At the r²SCAN+rVV10 level, tricarbonyl(2,3-dimethylbutadiene)ruthenium adsorbed on Mo(110), with half a layer of O in threefold hollows (2×1) (non-dissociative adsorption, θ = 0.89 nm⁻²) (remark: at best metastable, as a reacted form is lower in r2SCAN+rVV10) shows a d_min(C_ads-Mo_surf) of 2.17 Å, a d_min(O_ads-Mo_surf) of 2.13 Å, a largest change in d(C–O) from the free to the adsorbed molecule of 0.182 Å, a largest change in d(Ru–C) from the free to the adsorbed molecule of 0.117 Å and a maximum change in C–C bond length upon adsorption of -0.034 Å.